{"compound": "α-cristobalite SiO2(101) surface with 4.9 single silanol groups per nm²", "system": "band of the N-C stretch of CH2 bonded to C and N (mixed with the N-C stretch of CH3 bonded to N; skeletal bend at Hf bonded to three N and two O; the higher in wavenumber of 2 such; one mode per cell) at the reacting site after the step O-H* + Hf(NEtMe)4 → O-Hf(NEtMe)3* + HNEtMe, simulation cell of 1.6 nm²", "method": "rev-vdW-DF2", "remark": "not checked against measurements; the product may have lower forms", "infrared intensity per cell for polarization perpendicular to the surface [km/mol]": 18}
{"compound": "gas-phase reaction [Zn(vinyl)2]2 → 2 Zn(vinyl)2", "method": "PBE0-D3(BJ)", "remark": "not checked against measurements; the dimer is a loose pair", "dissociation enthalpy at 298 K [kJ mol⁻¹]": 45.2, "entropy of reaction at 298 K and 1 bar [J/(mol K)]": 182}
{"compound": "baddeleyite (zirconia)", "system": "pair made of an interstitial H atom and an interstitial H atom, charge +1, spin 1/2, about C1 symmetry, nucleus: O with 4 Zr at 2.15 to 2.27 Å, 3.87 Å from the atom with the most spin", "method": "DD-PBE0 on HSE06 geometries", "remark": "this charge is never the stable one", "Fermi contact hyperfine coupling a_iso of ¹⁷O [MHz]": -0.69, "axial component of the ¹⁷O hyperfine tensor, (A∥ − A_iso)/2 [MHz]": -2.78, "eQV_zz/h at the ¹⁷O nucleus [MHz]": -0.62, "site spin magnetisation (Voronoi-cell integration) [electrons]": 0.029}
{"compound": "gaseous PO2", "system": "name: phosphorus dioxide", "method": "ωB97X-D3(BJ)", "Hirshfeld charge of the phosphorus atom [e]": 0.56, "partial charge per O atom (Hirshfeld) [e]": -0.28, "Hirshfeld spin population on the P atom": 0.55, "Hirshfeld spin population on each O atom": 0.23}
{"compound": "adsorbed CH on Al3Sc(111) (mixed Al/Sc termination, N precoverage 14.6 nm⁻²)", "system": "A = 1.16 nm²", "method": "RPBE//rev-vdW-DF2", "remark": "the same calculation in rev-vdW-DF2 missed its lab check on clean surfaces; the surface itself rearranges; the layer rearranges into a lower form than its reference; the layer has a lower arrangement that the search missed; may include a further rebuilding of the surface", "ΔE_f [CH4(g)/H2(g) reference] [eV]": 0.94, "adsorption energy difference from the bare surface (positive if weaker) [eV]": -0.80}
{"compound": "reaction AlH3(N(CH3)3)* → AlH3* + N(CH3)3* on Al/Ni-terminated NiAl(110) precovered with 3.2 CH2CHCH2 per nm²", "system": "A = 0.94 nm²", "method": "optB88-vdW//rev-vdW-DF2", "remark": "the same calculation in rev-vdW-DF2 missed its lab check on clean surfaces' barriers; only an estimate, as no saddle converged", "activation energy (E_a) relative to the adsorbed reactant state [eV]": 0.44, "E_TS − E(gas-phase reactant) [eV]": -1.00}
{"compound": "substitutional nitrogen impurity (N_O) in amorphous Ga2O3", "system": "at an O site with original Ga–O bond lengths of 1.82, 1.87 and 2.16 Å, E_F at the CBM, referenced to ½N2 and ½O2", "method": "HSE06 hybrid DFT", "remark": "a learned potential made the glass; not checked against measurements, and a related check on crystals missed; a single hole may be bound too weakly; one site in one model", "formation energy in charge state 0 [eV]": 4.64}
{"compound": "S substituting for Co at the coincidence interface of Si-terminated CoSi2(111) with Ta-terminated WC-type TaN(0001)", "system": "most compressed Co site substituted (one solute per 0.86 nm²), 7:12 commensurate cells, misorientation 10.9°, TaN strains -2.2% and -2.2%", "method": "r2SCAN meta-GGA", "remark": "not checked against measurements; an idealized interface, with no sites tried inside the TaN", "segregation energy relative to a substitutional site in bulk CoSi2 (negative = favorable segregation) [eV]": 0.65}
{"compound": "gas-phase dissociative electron attachment e⁻ + GeMeBr2 → GeBr2⁻ + CH3", "method": "PBE0-D3(BJ)//ωB97X-D3(BJ)", "remark": "not checked against measurements", "thermochemical threshold at 0 K [eV]": -0.29}
{"compound": "reaction of [Al(H2O)6]³⁺ with C5H8NO2⁻ in water to give [Al(C5H9NO2)(OH)(H2O)4]²⁺ and H2O", "system": "ligand, in any protonation state: L-prolinate", "method": "PBE0-D3(BJ)/SMD//B3LYP-D4 with 12 explicit outer waters", "remark": "the same calculation in ωB97M-V/SMD missed its lab check; the method's mean absolute error on like measurements is 2.2 log units", "log K for binding at 25 °C": 7.9}
{"compound": "amorphous InGaZnO4", "system": "Zn atom (bonded to 5 O at 1.94 to 2.24 Å), defect-free, quenched sample 6", "method": "r2SCAN with semicore states", "remark": "such values missed their lab check; a learned potential made the glass", "⁶⁷Zn NQCC (C_Q) [MHz]": -19.3}
{"compound": "bixbyite In2O3", "space_group": "Ia-3", "system": "Mg on In's site next to a vacancy of In, charge -1, spin 1/2, on the In site with 6 O at a mean 2.18 Å and the In site with 6 O at a mean 2.19 Å, about C1 symmetry, nucleus: O with 1 O at 1.31 Å and 1 In at 2.47 Å, with the most spin", "method": "HSE06 hybrid DFT", "smallest-magnitude principal value of the ¹⁷O hyperfine tensor [MHz]": 38.4, "principal component of A(¹⁷O) with the second-largest magnitude [MHz]": 43.0, "largest-magnitude principal value of the ¹⁷O hyperfine tensor [MHz]": -230, "core contribution to the ¹⁷O Fermi contact term [MHz]": 75.3}
{"compound": "the reaction Ru(acac)3(g) + 24 H2O(g) → Ru(s) + 15 CO2(g) + 69/2 H2(g)", "system": "acac: acetylacetonate", "method": "RPBE//rev-vdW-DF2", "remark": "this method missed its lab check, putting depositions too far uphill", "reaction energy (electronic) [eV]": 10.31, "Δ_rG at 200 °C, p_i = 1 bar for every gas [eV]": -9.07, "Δ_rG at 300 °C, p_i = 1 bar for every gas [eV]": -11.79, "Δ_rG at 400 °C, p_i = 1 bar for every gas [eV]": -14.61}
{"compound": "gas-phase reaction AlCl2(OtBu) → AlCl(OtBu) + Cl", "method": "PBE0-D3(BJ)", "reactant Al-Cl distance to the leaving group [angstrom]": 2.083, "Wiberg-Mayer bond order to the leaving group (total)": 0.93, "relaxed force constant of the bond that breaks [N/m]": 265, "Bader charge of the leaving ligand in the reactant [e]": -0.82, "electronic dissociation energy to unrelaxed fragments [kJ mol⁻¹]": 486}
{"compound": "Cu (copper)", "space_group": "Fm-3m, #225", "system": "Cr solute atom at an Cu lattice site, coherent TB on (111),", "method": "r2SCAN meta-GGA", "remark": "this method missed its lab check", "Δγ per 1% of sites (dilute random solution estimate) [mJ/m²]": -0.2}
{"compound": "V_O–S complex near the a-Al2O3/a-InGaZnO4 interface", "system": "0.4 Å into the a-Al2O3 from interface 2", "method": "HISS", "remark": "one site in one model; not checked against measurements", "detachment energy of sulfur as a free atom, with the charge state staying at 0 [eV]": 4.24}
{"compound": "Si(001)–Si3N4 interface", "system": "Si atom (bonded to 4 Si at 2.32 to 2.37 Å; 3.2 Å from the defect's centre; 7.9 Å into the Si from the interface) at interstitial H (charge +1; 8.3 Å into the Si from the interface) in a stack", "method": "PBEsol ΔSCF on HSE06 geometries", "remark": "atoms' shifts narrowly missed their lab check; one small model of the interface; the frozen core made Si's shifts 12% too large in test molecules", "Si 2p binding energy shift with respect to the same atom without the defect [eV]": 0.36, "initial-state component of the Si 2p CLS vs. the same atom in the defect-free cell [eV]": 0.36, "Si 2p ΔBE, final-state part (with defect minus without, same atom) [eV]": 0.00}
{"compound": "otherwise H-covered Si(110)", "system": "band of the bend of SiH bonded to three Si (4 modes per cell) at the reacting site before the step GeH3* → GeH* + H2(g) (at two bonded surface atoms (Si-GeH3 and Si-H)), 1.3 nm² cell", "method": "r2SCAN+rVV10", "remark": "not checked against measurements; this method's intensities are noisy on Si and Ge, and weak ones by twofold or more", "infrared intensity per cell for polarization perpendicular to the surface [km/mol]": 1.4}
{"compound": "transition state of the gas-phase abstraction Nb((CH3)3CN)(N(CH3)2)3 + H → Nb((CH3)3CN)(CH3NCH2)(N(CH3)2)2 + H2", "system": "along the doublet reaction coordinate", "method": "ωB97X-D3(BJ)", "C-H distance (breaking bond) [angstrom]": 1.25, "Mayer bond order (MBO) of the C–H bond being broken": 0.63, "forming H-H bond distance [angstrom]": 1.09, "H-H Mayer bond order (forming bond)": 0.32}
{"compound": "solid W(C20H30Si)H2 (C20H30Si has SMILES Cc1c(C)c(C)[c-]([Si](C)(C)[c-]2c(C)c(C)c(C)c2C)c1C)", "system": "molecular crystal, space group P-1, 4 formula units per primitive cell", "method": "r2SCAN+rVV10//rev-vdW-DF2", "remark": "the same calculation in rev-vdW-DF2 missed its lab check on differences between like compounds", "electronic sublimation energy (no vibrational corrections) [kJ mol⁻¹]": 135.8, "latent heat of sublimation at 298 K, estimated by subtracting 2RT from the static energy [kJ mol⁻¹]": 130.8}
{"compound": "gas-phase reaction Hf(MeCp)2(CH3)2 + cyclo[NHSiH2NHSiH2] → Hf(cyclo[NSiH2NHSiH2])(MeCp)(CH3)2 + MeCpH", "system": "second reactant: a molecular model of a silazane ring of two Si; surface modeled: silicon nitride; MeCpH: 1-methylcyclopentadiene", "method": "PW6B95-D3(BJ)//ωB97X-D3(BJ)", "remark": "not checked against measurements; a structure keeps a stray imaginary mode", "reaction enthalpy ΔH_r (298 K) [kJ mol⁻¹]": 66.2}
{"compound": "4H-silicon carbide", "space_group": "P6_3mc, #186", "system": "vanadium substituting for Si, at a cubic (k) Si lattice site, total spin moment 1 μB in the 0 charge state and 2 μB in the -1 charge state", "method": "HISS", "remark": "such values missed their lab check", "0 K emission peak width (FWHM) for capture of a CBM electron by the 0 charge state [eV]": 0.47, "emission FWHM at 0 K for hole capture in charge state -1 [eV]": 0.46}
{"compound": "gas-phase reaction Hf(NMe2)(OMe)3 → Hf(OMe)3 + NMe2", "method": "CCSD(T)//PBE0-D3(BJ)", "remark": "not checked against measurements", "BDE at 298 K [kJ mol⁻¹]": 378.0}
{"compound": "C vacancy near the interface of SiO2 on 4H-SiC(11-20)", "system": "0.8 Å into the 4H-SiC from interface 2, at a site bonded to 1 O + 3 Si, Fermi level at the VBM of 4H-SiC, against graphite", "method": "HISS", "remark": "one site in one model; a charge may be bound only by the small cell; an unsure charge correction; not checked against measurements", "defect formation energy in charge state -3 [eV]": 9.81}